Simulation summary

DFT (PBEsol) run on PtCu2Al (P4/mmm), neutral Al vacancy, 32-atom cell finished: average DOS within approximately ±0.4 eV of the Fermi level = 0.314 states/eV per atom
r2SCAN meta-GGA run on Mo3Nb3CN5 (P3m1, no. 156), Si(C), 1 in every 4 substituted finished: ΔE_sub = 4.08 eV
optB88-vdW run on IrRu2Sc3 (P4/mmm, no. 123) finished: average DOS within approximately ±0.4 eV of the Fermi level = 0.668 states/eV per atom
DFT-LDA run on AlCuAgTi (P4mm, no. 99), (110)-oriented surface, 4.0 Å thick film finished: average DOS within approximately ±0.2 eV of the Fermi level = 1.125 states/eV per atom